First-principles data

a free-standing (111) film of 3 cation layers cut from polar orthorhombic (Pca21) HfO2 (polar axis c, with 4 × (O replaced by 2 F) on each face per 45 Å² cell, faces named by its polarization as cut) was studied in LDA on r2SCAN+rVV10 geometries (remark: not checked against measurements; the film left that phase as it relaxed, and what it became depends on the search), where its excess energy per surface area (mean of both faces, relative to the crystal and free HF and H2O at 0 K) equals -1.011 J/m², its energy relative to the bulk monoclinic (P21/c) phase and free HF and H2O at 0 K equals -423.6 meV per cation, its energy change from the bare film (per O replaced by 2 F, taking up HF and giving off H2O, negative if favorable) equals -1.821 eV and its vacuum level at the polarization's positive face minus that at its negative face equals 0.39 eV.
the elementary step BH₂N(C(CH₃)(NCH₃))(CH₃)* → BHN(C(CH₃)(NCH₃))(CH₃)* + H* on the (111) surface of rhodium was studied in RPBE//rev-vdW-DF2 (remark: not checked against measurements), where its reaction energy (each species adsorbed separately) equals 0.08 eV.
Within harmonic transition-state theory on r2SCAN+rVV10//rev-vdW-DF2, cyclo[C(CH(CH₂)(CH₃))CHCC(CH₃)(O)CHCH]* + O* → cyclo[C(CH(CH₂)₂)CHCC(CH₃)(O)CHCH]* + OH* on Ru(10-15) (remark: the same calculation in rev-vdW-DF2 missed its lab check on barriers) is found to have a log10 of the forward rate constant in s⁻¹ (200 °C, per site at unit coverages) of -5.3, a log10 of the forward rate constant in s⁻¹ (300 °C, per site at unit coverages) of -2.3, a log10 of the forward rate constant in s⁻¹ (400 °C, per site at unit coverages) of -0.1 and a log10 of the backward rate constant in s⁻¹ (300 °C, per site at unit coverages) of 1.1.
Within scalar-relativistic PBE0, a pair of neutral Ne and Na atoms in vacuum (ΔE = E_pair − ΣE_atom, lowest electronic state identified) (remark: not checked against measurements) is found to have an interaction energy (0.1 Å apart) of 8367.4 eV, an interaction energy (0.125 Å apart) of 5874.1 eV, an interaction energy (0.15 Å apart) of 4341.5 eV, an interaction energy (0.2 Å apart) of 2628.1 eV, an interaction energy (0.25 Å apart) of 1709.9 eV and an interaction energy (0.3 Å apart) of 1146.3 eV.
Within HSE06, the O_N-Vac_Al associate in AlN (charge +1, spin 3/2, about Cs symmetry, nucleus: N with 4 Al at 1.89 Å, 2.87 Å from the atom with the most spin, mean of 2 alike) (remark: a state with opposed spins is lower; the ground state is unsure) is found to have a net p spin on the atom (in its PAW sphere) of 0.032 electrons.
Within a collision-limit estimate on PBE0-D3(BJ), the gas-phase reaction WBr3 → WBr2 + Br (remark: not checked against measurements; a ground state's spin is unsure) is found to have a log10 of an upper bound on the high-pressure rate constant in s⁻¹ (200 °C) of -23.1, a log10 of an upper bound on the high-pressure rate constant in s⁻¹ (300 °C) of -16.1 and a log10 of an upper bound on the high-pressure rate constant in s⁻¹ (400 °C) of -11.2.
the gas-phase dissociative ionization e⁻ + Ge(NMe2)3 → Ge(NMe2)2 + NMe2⁺ + 2 e⁻ was studied in PBE0-D3(BJ)//ωB97X-D3(BJ) (remark: not checked against measurements; a ground state's spin is unsure; the ion is taken intact, though it has a lower isomer), where its thermochemical threshold energy at 0 K equals 9.74 eV.
Within r2SCAN+rVV10, a single Ir adatom at an A step (with a square microfacet) of Ir(111) is found to have a distance to the nearest Ir atom (at the step's foot) of 2.52 Å, a Bader charge (at the step's foot) of -0.05 e and a magnitude of its Hirshfeld spin moment (at the step's foot) of 0.29 μB.